Si(111), with one H on each top Si atom, etch step (*Si)SiH3 + HF(g) + H2O(g) → *SiH + H2O(g) + SiH3F(g) (HF breaking the last Si-Si back bond, with H2O as the proton's relay), 1.15 nm² cell | r²SCAN+rVV10 | change in the slab's outward dipole per simulation cell on going from the unreacted surface to the saddle point 0.10 e Å | TS Hirshfeld charge (reacting F atom) -0.15 e | TS Hirshfeld charge (reacting O atom) -0.09 e | Δμ per cell along the outward normal (final minus initial surface, any gaseous product removed) 0.00 e Å